Simulation summary

PBEsol+SOC run on Fe2NiZnC (P4/mmm), on the lattice of Fe2NiZnN finished: magnetic moment per atom = 0.55 μB/atom
MN15-L run on TiTaO4 (P2/c, #13) finished: magnetic moment per atom = 0.17 μB/atom
DFT-PBEsol run on Mo2WIn3O12 (C2/m, #12) finished: magnetic moment per atom = 0.06 μB/atom
rVV10 run on CdNi5 (Cmmm, #65) finished: magnetic moment per atom = 0.36 μB/atom
MS0 run on MgScTi4Co6 (I4/mmm, #139) finished: magnetic moment per atom = 0.28 μB/atom
HISS run on CsRbCdNiF6 (F-43m), spins alternating (001) planes finished: magnetic moment per atom = 0.00 μB/atom
DFT-PBEsol run on BiMnF6 (R-3, #148) (remark: doubtful: it relaxed to a cell whose proportions differ from the given one's by over 8%) finished: magnetic moment per atom = 0.50 μB/atom
SCAN run on MnAu4CuGa2 (P4/mmm), on the lattice of MnRh4CuGa2 finished: magnetic moment per atom = 0.48 μB/atom